Calculated properties

* RbIn3Br4 (P-1): r2SCAN+rVV10 theoretical bandgap energy 1.82 eV
* Al1 S4 Si1 Tl1 (I222): HSE06 theoretical bandgap energy 4.38 eV
* Cu1 K2 Se4 V1 (Fddd): DD-r2SCANH with spin-orbit coupling theoretical bandgap energy 2.27 eV
* MgRhGa (Pnma): r²SCAN theoretical bandgap energy 0.00 eV